Simulation summary

[PBEsol+DMFT] CoNi3Se2S2 (space group Cmm2): maximum dynamically screened moment of a d shell in the paramagnetic state = 0.431 Bohr magnetons, largest instantaneous d-electron local moment = 1.547 Bohr magnetons, quasiparticle mass enhancement factor m*/m_b = 1.438
[PBEsol+DMFT] TaV₃Au₈ (space group #71): maximum dynamically screened moment of a d shell in the paramagnetic state = 2.669 Bohr magnetons, largest instantaneous d-electron local moment = 3.070 Bohr magnetons
[PBEsol+DMFT] CoAg (space group #129), constrained to the CoPt lattice: maximum dynamically screened moment of a d shell in the paramagnetic state = 0.985 Bohr magnetons, largest instantaneous d-electron local moment = 1.645 Bohr magnetons, quasiparticle mass enhancement factor m*/m_b = 3.013
[PBEsol+DMFT] Al2CoSn (space group P63/mmc): maximum dynamically screened moment of a d shell in the paramagnetic state = 0.087 Bohr magnetons, largest instantaneous d-electron local moment = 1.351 Bohr magnetons, quasiparticle mass enhancement factor m*/m_b = 1.172
[PBEsol+DMFT] V2Se (space group P4/nmm), +1.6% uniaxial strain along [001]: maximum dynamically screened moment of a d shell in the paramagnetic state = 0.285 Bohr magnetons, largest instantaneous d-electron local moment = 1.909 Bohr magnetons, quasiparticle mass enhancement factor m*/m_b = 1.312
[PBEsol+DMFT] Fe₂CoPd₉ (space group #123), applied [001]–[100] shear of +6.75%: maximum dynamically screened moment of a d shell in the paramagnetic state = 2.980 Bohr magnetons, largest instantaneous d-electron local moment = 3.089 Bohr magnetons
[PBEsol+DMFT] VSnTeS₂Se (space group #8), constrained to the NbSnTeS₂Se lattice: maximum dynamically screened moment of a d shell in the paramagnetic state = 1.135 Bohr magnetons, largest instantaneous d-electron local moment = 2.066 Bohr magnetons, quasiparticle mass enhancement factor m*/m_b = 2.044
[PBEsol+DMFT] HfCrPt₆ (space group #123): maximum dynamically screened moment of a d shell in the paramagnetic state = 3.756 Bohr magnetons, largest instantaneous d-electron local moment = 3.945 Bohr magnetons
[PBEsol+DMFT] VCoGe (space group #107): maximum dynamically screened moment of a d shell in the paramagnetic state = 0.207 Bohr magnetons, largest instantaneous d-electron local moment = 1.884 Bohr magnetons, quasiparticle mass enhancement factor m*/m_b = 1.435
[PBEsol+DMFT] Ni₃Sb₂ (space group #72), biaxially strained by +1% in the (001) plane: maximum dynamically screened moment of a d shell in the paramagnetic state = 0.050 Bohr magnetons, largest instantaneous d-electron local moment = 0.978 Bohr magnetons, quasiparticle mass enhancement factor m*/m_b = 1.291
[PBEsol+DMFT] Ti4CoPd (space group P4/mmm): maximum dynamically screened moment of a d shell in the paramagnetic state = 0.377 Bohr magnetons, largest instantaneous d-electron local moment = 1.671 Bohr magnetons, quasiparticle mass enhancement factor m*/m_b = 1.362
[PBEsol+DMFT] AuCoCl3 (space group Cmc21), on the lattice of AgCoCl3: maximum dynamically screened moment of a d shell in the paramagnetic state = 2.873 Bohr magnetons, largest instantaneous d-electron local moment = 2.898 Bohr magnetons
[PBEsol+DMFT] RuCuAl₃ (space group #107): maximum dynamically screened moment of a d shell in the paramagnetic state = 0.053 Bohr magnetons, largest instantaneous d-electron local moment = 1.367 Bohr magnetons, quasiparticle mass enhancement factor m*/m_b = 1.040
[PBEsol+DMFT] Hf₂NbSe₃Te₃ (space group #156): maximum dynamically screened moment of a d shell in the paramagnetic state = 0.294 Bohr magnetons, largest instantaneous d-electron local moment = 1.766 Bohr magnetons, quasiparticle mass enhancement factor m*/m_b = 1.151
[PBEsol+DMFT] W₂MoO₆ (space group #162): maximum dynamically screened moment of a d shell in the paramagnetic state = 0.737 Bohr magnetons, largest instantaneous d-electron local moment = 1.833 Bohr magnetons, quasiparticle mass enhancement factor m*/m_b = 1.528
[PBEsol+DMFT] FeIr3Ga4 (space group Im-3m): maximum dynamically screened moment of a d shell in the paramagnetic state = 0.214 Bohr magnetons, largest instantaneous d-electron local moment = 1.705 Bohr magnetons, quasiparticle mass enhancement factor m*/m_b = 1.202
[PBEsol+DMFT] IrRh₂Fe₃Cu₂ (space group #69): maximum dynamically screened moment of a d shell in the paramagnetic state = 2.576 Bohr magnetons, largest instantaneous d-electron local moment = 2.787 Bohr magnetons
[PBEsol+DMFT] CoAg3Ti3Al (space group C222): maximum dynamically screened moment of a d shell in the paramagnetic state = 0.529 Bohr magnetons, largest instantaneous d-electron local moment = 1.736 Bohr magnetons, quasiparticle mass enhancement factor m*/m_b = 1.436
[PBEsol+DMFT] TaNi7 (space group Fm-3m): maximum dynamically screened moment of a d shell in the paramagnetic state = 0.362 Bohr magnetons, largest instantaneous d-electron local moment = 1.056 Bohr magnetons, quasiparticle mass enhancement factor m*/m_b = 1.772
[PBEsol+DMFT] body-centered cubic vanadium, uniaxial strain ε = +2.25% along [111]: maximum dynamically screened moment of a d shell in the paramagnetic state = 0.328 Bohr magnetons, largest instantaneous d-electron local moment = 1.929 Bohr magnetons, quasiparticle mass enhancement factor m*/m_b = 1.345
[PBEsol+DMFT] Mn₂NiAu₃ (space group #65): maximum dynamically screened moment of a d shell in the paramagnetic state = 3.799 Bohr magnetons, largest instantaneous d-electron local moment = 3.895 Bohr magnetons
[PBEsol+DMFT] TaMn₂B₄ (space group #71): maximum dynamically screened moment of a d shell in the paramagnetic state = 1.503 Bohr magnetons, largest instantaneous d-electron local moment = 2.342 Bohr magnetons
[PBEsol+DMFT] CoCu (space group #166), at p = 10 GPa: maximum dynamically screened moment of a d shell in the paramagnetic state = 0.903 Bohr magnetons, largest instantaneous d-electron local moment = 1.612 Bohr magnetons, quasiparticle mass enhancement factor m*/m_b = 2.595
[PBEsol+DMFT] Fe₃Co₂Al₃ (space group #160): maximum dynamically screened moment of a d shell in the paramagnetic state = 2.276 Bohr magnetons, largest instantaneous d-electron local moment = 2.579 Bohr magnetons